Computed values

* AsLiTe2 (R-3m, rhombohedral): r²SCAN density 5.43 g/cm³, energy above competing phases 67 meV/atom, cohesive energy 2.63 eV/atom
* Ca4MnO6 (R-3c, rhombohedral): r²SCAN density 3.85 g/cm³, energy above competing phases 16 meV/atom, cohesive energy 5.55 eV/atom